Compound	System	Functional	Remark	Result
single GaSe-type InS layer on a single ZrSe₂ layer in parallel orientation and AbC BccB registry	stacking listed bottom to top, anions in uppercase, layers strained to a common in-plane lattice constant	rev-vdW-DF2	not checked against measurements; sensitive to the choice of valence shells	energy relative to AbC AbbA stacking 21.51 meV per unit cell; interlayer spacing d (between the facing atomic planes) 3.081 Å
bilayer of GaSe-type Ga2SSe (S-Ga-Ga-Se from the bottom) on ZrS2 with its upper layer shifted 7/12 of the cell's long diagonal from AbC CaaC stacking	A/B/C positions listed from the lowest plane, anions capitalized, commensurate cell from straining to a common lattice, AbC AbbA is at 1/3	r2SCAN+rVV10	not checked against measurements	energy relative to AbC AbbA stacking 17.95 meV per unit cell; interlayer spacing d (between the facing atomic planes) 3.195 Å; Δφ (electrostatic potential in vacuum, above minus below) 251.2 mV
bilayer of GaSe-type Ga2SSe (S-Ga-Ga-Se from the bottom) on HfS2 midway between AbC AbbA and AbC BccB stacking	stacking listed bottom to top, anions in uppercase, layers strained to a common in-plane lattice constant	LDA	not checked against measurements	energy relative to AbC AbbA stacking 24.24 meV per unit cell; interlayer spacing d (between the facing atomic planes) 3.040 Å; Δφ (electrostatic potential in vacuum, above minus below) 265.1 mV
bilayer of GaSe-type GaInS2 (S-Ga-In-S from the bottom) on HfSe2 in AbC CaaC stacking	stacking listed bottom to top, anions in uppercase, layers strained to a common in-plane lattice constant	rev-vdW-DF2	not checked against measurements; sensitive to the choice of valence shells	energy relative to AbC AbbA stacking 81.92 meV per unit cell; interlayer spacing d (between the facing atomic planes) 3.677 Å